DFT results

We ran PBEsol on NbVO4 [Cmmm] (+1% biaxial strain in the (010) plane) and found that its near-Fermi-level density of states (DOS, window half-width ≈ 0.2 eV) is 0.582 states/eV per atom, its spin polarisation in the vicinity of the Fermi level is 83.54 %, its largest local spin magnetic moment μ_spin is 1.228 Bohr magnetons, its strain energy per atom is 3.544 meV atom⁻¹ and its ⟨σ_∥⟩ (tension positive) is 5.253 GPa.
When GeBiInS4 [I-4m2] is calculated with LDA, the near-Fermi-level density of states (DOS, window half-width ≈ 0.2 eV) is 0.133 states/eV per atom.
When Ni4Ir2FeGe [P4/mmm] (-1.5% biaxial strain in the (100) plane, other dimensions held) is calculated with PBE, the near-Fermi-level density of states (DOS, window half-width ≈ 0.2 eV) is 0.810 states/eV per atom, the spin polarisation in the vicinity of the Fermi level is -16.13 %, the largest local spin magnetic moment μ_spin is 2.817 Bohr magnetons, the strain energy per atom is 9.356 meV atom⁻¹ and the ⟨σ_∥⟩ (tension positive) is -8.337 GPa.
We ran AM05 on Sc2YN3 [I4/mmm] (on the lattice of Sc2InN3) and found that its near-Fermi-level density of states (DOS, window half-width ≈ 0.2 eV) is 0.034 states/eV per atom.
We ran PBE on CrZrHfN3 [P3m1] (on the lattice of HfZrTiN3) and found that its near-Fermi-level density of states (DOS, window half-width ≈ 0.2 eV) is 0.336 states/eV per atom, its spin polarisation in the vicinity of the Fermi level is -9.70 % and its largest local spin magnetic moment μ_spin is 2.241 Bohr magnetons.
When InAg4 [Ccce] is calculated with PW91, the near-Fermi-level density of states (DOS, window half-width ≈ 0.2 eV) is 0.279 states/eV per atom.
We ran LDA on VWGe2Si2 [P4/mmm] (+2% biaxial strain in the (001) plane) and found that its near-Fermi-level density of states (DOS, window half-width ≈ 0.2 eV) is 0.361 states/eV per atom.
When Au2Cu2BiSb [I4mm] is calculated with PBEsol, the near-Fermi-level density of states (DOS, window half-width ≈ 0.2 eV) is 0.411 states/eV per atom, the unscreened plasma energy averaged over polarisation directions is 6.919 eV, the basal-plane Drude plasma energy ħω_p is 7.232 eV, the ħω_p,c is 6.246 eV, the bulk resistivity × MFP, directional mean is 9.894 10⁻¹⁶ Ω m² and the ab-plane ρ × λ is 9.519 10⁻¹⁶ Ω m².
We ran r2SCAN+rVV10 on IrRu3 [Imm2] (+1.6% biaxial strain in the (100) plane) and found that its near-Fermi-level density of states (DOS, window half-width ≈ 0.2 eV) is 0.795 states/eV per atom and its average electron speed at the Fermi level is 6.044 10⁵ m/s.
We ran PBE on Li2F [P-3m1] (+0.8% uniaxial strain along [11-20]) (remark: doubtful) and found that its near-Fermi-level density of states (DOS, window half-width ≈ 0.2 eV) is 0.137 states/eV per atom.
When rocksalt ScC [Fm-3m] is calculated with PBE, the near-Fermi-level density of states (DOS, window half-width ≈ 0.2 eV) is 0.707 states/eV per atom, the average electron speed at the Fermi level is 5.638 10⁵ m/s, the polycrystalline shear modulus in the Voigt-Reuss-Hill approximation is 74.33 GPa, the Young's modulus E in the Hill approximation is 192.2 GPa, the C11 is 302.4 GPa and the C12 is 81.24 GPa.
We ran r2SCAN+rVV10 on gamma-CuTi [P4/nmm] and found that its near-Fermi-level density of states (DOS, window half-width ≈ 0.2 eV) is 0.566 states/eV per atom and its average electron speed at the Fermi level is 4.045 10⁵ m/s.